DFT results

formula, symmetry, system, theory, calculated smallest direct gap [eV]
C16H6Cl2N4, P21/c, at 2 GPa, r2SCAN+D3(BJ), 1.646
ordered MgSn₀.₇₅Ge₀.₂₅As₂, P1, -, LC-ωPBE, 5.850